Crystal & Space group & System & Functional & Remark & Result \\
\hline
Mo & Im-3m & free-standing 2.37 nm thick (100) film, 15 atomic layers, 300 K, current along [001], by projection on atomic spheres & r²SCAN & - & share of the ballistic conductance (layer 7 from the top) 6.0 %; share of the ballistic conductance (layer 8 from the top) 4.9 % \\
cubic iridium & Fm3̄m & freestanding 3.11 nm thick membrane with (111) surface orientation, made, 14-atomic-layer slab, ordered H adsorption on the top side at 7.8 × 10¹⁴ atoms/cm², conduction along [101̄] at 300 K, site-projected within atomic spheres & r²SCAN & - & share of the ballistic conductance (on the adsorbed H) 0.0 %; share of the ballistic conductance (layer 1 from the top) 7.1 %; share of the ballistic conductance (layer 2 from the top) 6.6 %; share of the ballistic conductance (layer 3 from the top) 6.3 %; share of the ballistic conductance (layer 4 from the top) 6.8 %; share of the ballistic conductance (layer 5 from the top) 7.0 % \\
TiSi2 & Fddd & free-standing 1.07 nm thick (001) film, with a the shortest axis and c the longest, 5 atomic layers, with 5.1 O atoms/nm² adsorbed in an ordered layer on the top face, 300 K, current along [1-10], by projection on atomic spheres & r²SCAN & - & share of the ballistic conductance (on the adsorbed O) 1.6 %; share of the ballistic conductance (layer 1 from the top, Ti/Si) 27.8 %; share of the ballistic conductance (layer 2 from the top, Ti/Si) 18.6 %; share of the ballistic conductance (layer 3 from the top, Ti/Si) 15.0 %; share of the ballistic conductance (layer 4 from the top, Ti/Si) 14.6 %; share of the ballistic conductance (layer 5 from the top, Ti/Si) 22.3 % \\
hexagonal molybdenum phosphide & P6̄m2 & freestanding 1.12 nm thick membrane with (101̄0) surface orientation, made, asymmetric slab of 8 atomic layers, P-terminated top surface, T = 300 K, transport along [0001], projected onto atomic spheres & r²SCAN & - & share of the ballistic conductance (layer 1 from the top, P) 6.9 %; share of the ballistic conductance (layer 2 from the top, Mo) 33.3 %; share of the ballistic conductance (layer 3 from the top, P) 1.8 %; share of the ballistic conductance (layer 4 from the top, Mo) 17.1 %; share of the ballistic conductance (layer 5 from the top, P) 1.2 %; share of the ballistic conductance (layer 6 from the top, Mo) 11.4 % \\
orthorhombic nickel monosilicide & Pnma & freestanding 3.07 nm thick membrane with (100) surface orientation, made, 48 atomic layers, Si termination top and bottom, bulk-truncated d_12(Si–Ni) = 0.87 Å, 300 K, I ∥ [010], site-projected within atomic spheres & r²SCAN & - & share of the ballistic conductance (layer 1 from the top, Si) 1.5 %; share of the ballistic conductance (layer 2 from the top, Ni) 5.6 %; share of the ballistic conductance (layer 3 from the top, Ni) 4.7 %; share of the ballistic conductance (layer 4 from the top, Si) 0.8 %; share of the ballistic conductance (layer 5 from the top, Si) 1.1 %; share of the ballistic conductance (layer 6 from the top, Ni) 3.3 % \\
cubic copper & Fm3̄m & freestanding 0.76 nm thick membrane with (110) surface orientation, made, 6-atomic-layer slab, ordered N adsorption on the top side at 5.5 × 10¹⁴ atoms/cm², conduction along [11̄0] at 300 K, site-projected within atomic spheres & r²SCAN & the adsorbed layer is unstable against desorbing as molecules & share of the ballistic conductance (on the adsorbed N) 7.1 %; share of the ballistic conductance (layer 1 from the top) 11.9 %; share of the ballistic conductance (layer 2 from the top) 13.3 %; share of the ballistic conductance (layer 3 from the top) 14.5 %; share of the ballistic conductance (layer 4 from the top) 20.4 %; share of the ballistic conductance (layer 5 from the top) 16.2 % \\
cubic cobalt monosilicide & P2₁3 & free-standing wire, 1.08 nm across and running along [100],, wire stoichiometry Co₁₉Si₁₉, 38-atom 1D unit cell, axial current, 300 K, resolved by projection on spheres around the atoms & r²SCAN & magnetic here, unlike the bulk, perhaps spuriously; functionals differ widely on its moments & share of the ballistic conductance (on the undercoordinated atoms) 81.0 % \\
CoSi2 & Fm-3m & free-standing 1.84 nm thick (111) film, 18 atomic layers, both faces Si-terminated and cut 0.77 Å above the next Co layer, with 8.2 O atoms/nm² adsorbed in an ordered layer on the top face, 300 K, current along [10-1], by projection on atomic spheres & r²SCAN & - & share of the ballistic conductance (layer 12 from the top, Si) 1.7 %; share of the ballistic conductance (layer 13 from the top, Si) 1.7 %; share of the ballistic conductance (layer 14 from the top, Co) 12.5 %; share of the ballistic conductance (layer 15 from the top, Si) 1.7 %; share of the ballistic conductance (layer 16 from the top, Si) 2.1 %; share of the ballistic conductance (layer 17 from the top, Co) 15.9 % \\